First-principles data

Within PBEsol on HSE06 geometries, osmium substituting for titanium (OsTi) in antiferrodistortive SrTiO3 (charge +3, spin 1/2, about C1 symmetry, nucleus: O with 1 Os at 1.87 Å, 1 Ti at 2.16 Å and 2 Sr at 2.81 to 2.82 Å, 1.87 Å from the atom with the most spin, mean of 2 alike) (remark: some of the distortion may be the host's own) is found to have an isotropic ¹⁷O hyperfine coupling a of -1.67 MHz, an axial ¹⁷O hyperfine coupling b (A∥ = a + 2b) of -15.3 MHz and a net spin on the atom (in its Voronoi cell) of 0.106 electrons. Within DD-PBE0 on HSE06 geometries, palladium substituting for titanium (PdTi) in rutile TiO2 (P4_2/mnm) (charge +1, spin 1/2, about C1 symmetry, nucleus: O with 3 Ti at 1.92 to 2.03 Å, 2.74 Å from the atom with the most spin, mean of 2 alike) (remark: a lower, rearranged state exists) is found to have an isotropic ¹⁷O hyperfine coupling a of -4.83 MHz, an axial ¹⁷O hyperfine coupling b (A∥ = a + 2b) of -5.74 MHz, a quadrupole coupling eQVzz/h of ¹⁷O of 1.61 MHz and a net spin on the atom (in its Voronoi cell) of 0.033 electrons. Within hybrid DFT (HSE06), a germanium–zinc defect pair (GeAl–ZnAl) in sapphire (Al2O3) (charge +1, spin 1/2, about C1 symmetry, nucleus: O with 3 Al at 1.86 to 1.95 Å and 1 Zn at 1.92 Å, 3.93 Å from the atom with the most spin) is found to have an isotropic ¹⁷O hyperfine coupling a of -23.0 MHz, an axial ¹⁷O hyperfine coupling b (A∥ = a + 2b) of -28.4 MHz, a quadrupole coupling eQVzz/h of ¹⁷O of -4.22 MHz, a field-gradient asymmetry η of 0.74, a net spin on the atom (in its Voronoi cell) of 0.166 electrons and a net s spin on the atom (in its PAW sphere) of 0.004 electrons. A germanium–oxygen defect pair (Ge_La–O_i) in hexagonal La2O3 (P-3m1) (charge +2, spin 1/2, about C1 symmetry, nucleus: O with 1 O at 1.32 Å and 5 La at 2.61 to 3.20 Å, 1.32 Å from the atom with the most spin) was studied in PBEsol on HSE06 geometries, where its isotropic ¹⁷O hyperfine coupling a equals -14.4 MHz, its axial ¹⁷O hyperfine coupling b (A∥ = a + 2b) equals -56.1 MHz, its quadrupole coupling eQVzz/h of ¹⁷O equals -13.5 MHz and its net spin on the atom (in its Voronoi cell) equals 0.328 electrons. Within PBEsol on HSE06 geometries, rhodium in an interstitial position (Rh_i) in monoclinic HfO2 (charge 0, spin 1/2, about C1 symmetry, nucleus: O with 3 Hf at 2.10 to 2.14 Å and 1 Rh at 2.22 Å, 2.22 Å from the atom with the most spin) (remark: this charge is never the stable one) is found to have an isotropic ¹⁷O hyperfine coupling a of -47.7 MHz, an axial ¹⁷O hyperfine coupling b (A∥ = a + 2b) of -10.3 MHz and a net spin on the atom (in its Voronoi cell) of 0.067 electrons. Within r²SCAN on HSE06 geometries, a gallium–scandium defect pair (GaHf–ScHf) in ordered Hf0.5Zr0.5O2 (Pc) (polar orthorhombic phase, Hf and Zr in alternate (001) planes, charge -1, spin 1/2, about C1 symmetry, nucleus: O with 1 Ga at 2.00 Å, 1 Zr at 2.34 Å and 1 Sc at 2.41 Å, with the most spin) (remark: this charge is never the stable one; in a test radical the isotropic part was over 25% off the all-electron value) is found to have an isotropic ¹⁷O hyperfine coupling a of -92.4 MHz and an axial ¹⁷O hyperfine coupling b (A∥ = a + 2b) of -113 MHz. Within hybrid DFT (HSE06), Ge on Zr's site next to Sr on Zr's site in monoclinic ZrO2 (P21/c) (charge -1, spin 1/2, about C1 symmetry, nucleus: O with 3 Zr at 2.05 to 2.18 Å, 2.72 Å from the atom with the most spin) (remark: this charge is never the stable one) is found to have an isotropic ¹⁷O hyperfine coupling a of -2.55 MHz, an axial ¹⁷O hyperfine coupling b (A∥ = a + 2b) of -2.53 MHz, a net spin on the atom (in its Voronoi cell) of 0.013 electrons and a net p spin on the atom (in its PAW sphere) of 0.012 electrons. Within hybrid DFT (HSE06), a boron–boron defect pair (BSi–BSi) in sinoite (Si2N2O) (charge -1, spin 1/2, about C1 symmetry, nucleus: O with 1 B at 1.46 Å and 1 Si at 1.61 Å, 2.47 Å from the atom with the most spin) is found to have an isotropic ¹⁷O hyperfine coupling a of -21.7 MHz, an axial ¹⁷O hyperfine coupling b (A∥ = a + 2b) of -5.12 MHz, a quadrupole coupling eQVzz/h of ¹⁷O of -6.68 MHz, a field-gradient asymmetry η of 0.18, a net spin on the atom (in its Voronoi cell) of 0.029 electrons and a net s spin on the atom (in its PAW sphere) of 0.003 electrons. A silver–vacancy defect pair (AgZn–VO) in B4 ZnO (charge 0, spin 1/2, about Cs symmetry, nucleus: O with 4 Zn at 1.93 to 1.99 Å, 3.13 Å from the atom with the most spin) was studied in r²SCAN on HSE06 geometries (remark: this charge is never the stable one; in a test radical the isotropic part was over 25% off the all-electron value), where its isotropic ¹⁷O hyperfine coupling a equals -15.0 MHz and its axial ¹⁷O hyperfine coupling b (A∥ = a + 2b) equals -5.97 MHz. Within hybrid DFT (HSE06), N on O's site next to N on O's site in α-quartz GeO2 (P3121) (charge -1, spin 1/2, about C1 symmetry, nucleus: O with 2 Ge at 1.74 to 1.76 Å, 2.88 Å from the atom with the most spin) (remark: this charge is never the stable one) is found to have an isotropic ¹⁷O hyperfine coupling a of -4.62 MHz, an axial ¹⁷O hyperfine coupling b (A∥ = a + 2b) of -1.08 MHz, a quadrupole coupling eQVzz/h of ¹⁷O of -7.42 MHz, a field-gradient asymmetry η of 0.60, a net spin on the atom (in its Voronoi cell) of 0.005 electrons and a net s spin on the atom (in its PAW sphere) of 0.001 electrons. Within hybrid DFT (HSE06), a carbon–silicon defect pair (CO–SiGa) in β-Ga2O3 (C2/m) (charge 0, spin 1/2, on the Ga site with 4 O at a mean 1.84 Å and the O site with 3 Ga at a mean 1.87 Å, about C1 symmetry, nucleus: O with 1 Si at 1.68 Å and 2 Ga at 2.05 to 2.15 Å, 2.81 Å from the atom with the most spin) is found to have an isotropic ¹⁷O hyperfine coupling a of -7.71 MHz, an axial ¹⁷O hyperfine coupling b (A∥ = a + 2b) of -2.51 MHz, a quadrupole coupling eQVzz/h of ¹⁷O of -3.21 MHz, a field-gradient asymmetry η of 0.43, a net spin on the atom (in its Voronoi cell) of 0.014 electrons and a net s spin on the atom (in its PAW sphere) of 0.001 electrons. Within r²SCAN on HSE06 geometries, a lanthanum–lanthanum defect pair (LaHf–LaHf) in zircon-type HfSiO4 (charge 0, spin 1, about C1 symmetry, nucleus: O with 1 Si at 1.65 Å and 1 Hf at 2.09 Å, with the most spin) (remark: the defect's images may have set the spin's place; in a test radical the isotropic part was over 25% off the all-electron value) is found to have an isotropic ¹⁷O hyperfine coupling a of -38.7 MHz and an axial ¹⁷O hyperfine coupling b (A∥ = a + 2b) of -40.9 MHz. A nitrogen–sodium defect pair (N_O–Na_i) in low quartz (SiO2) (charge -1, spin 1/2, about C1 symmetry, nucleus: O with 2 Si at 1.63 Å, 4.08 Å from the atom with the most spin) was studied in DD-PBE0 on HSE06 geometries (remark: this charge is never the stable one), where its isotropic ¹⁷O hyperfine coupling a equals -9.66 MHz, its axial ¹⁷O hyperfine coupling b (A∥ = a + 2b) equals -0.81 MHz, its quadrupole coupling eQVzz/h of ¹⁷O equals -5.50 MHz and its net spin on the atom (in its Voronoi cell) equals 0.018 electrons. Within DD-PBE0 on HSE06 geometries, Al on Sn's site next to Nb on Sn's site in rutile SnO2 (P42/mnm) (charge +1, spin 1/2, about Cs symmetry, nucleus: O with 1 Al at 1.93 Å and 2 Sn at 2.10 Å, 2.69 Å from the atom with the most spin, mean of 2 alike) is found to have an isotropic ¹⁷O hyperfine coupling a of -7.02 MHz, an axial ¹⁷O hyperfine coupling b (A∥ = a + 2b) of -7.90 MHz, a quadrupole coupling eQVzz/h of ¹⁷O of 5.96 MHz and a net spin on the atom (in its Voronoi cell) of 0.044 electrons. Within PBEsol on HSE06 geometries, a fluorine–hydrogen defect pair (F_O–H_i) in ZrSiO4 (I4_1/amd) (charge -1, spin 1/2, about C1 symmetry, nucleus: O with 1 Si at 1.61 Å and 2 Zr at 2.19 Å, 2.19 Å from the atom with the most spin, the lower in isotropic coupling's size of 2 such) is found to have an isotropic ¹⁷O hyperfine coupling a of 2.22 MHz, an axial ¹⁷O hyperfine coupling b (A∥ = a + 2b) of -1.04 MHz and a net spin on the atom (in its Voronoi cell) of 0.026 electrons. Within DD-PBE0 on HSE06 geometries, a beryllium–oxygen defect pair (BeC–OC) in cubic diamond (C) (charge -1, spin 1/2, about Cs symmetry, nucleus: O with 2 C at 1.45 Å and 1 Be at 1.62 Å, part of the defect, 2.07 Å from the atom with the most spin) is found to have an isotropic ¹⁷O hyperfine coupling a of -175 MHz, an axial ¹⁷O hyperfine coupling b (A∥ = a + 2b) of -14.5 MHz and a net spin on the atom (in its Voronoi cell) of 0.097 electrons. Within DD-PBE0 on HSE06 geometries, F on O's site next to Ti on Mg's site in MgO (Fm-3m) (charge 0, spin 3/2, about Cs symmetry, nucleus: O with 5 Mg at 2.00 to 2.11 Å and 1 Ti at 2.22 Å, 2.22 Å from the atom with the most spin, mean of 2 alike) is found to have an isotropic ¹⁷O hyperfine coupling a of -6.64 MHz, an axial ¹⁷O hyperfine coupling b (A∥ = a + 2b) of 1.59 MHz, a quadrupole coupling eQVzz/h of ¹⁷O of -0.17 MHz and a net spin on the atom (in its Voronoi cell) of 0.083 electrons.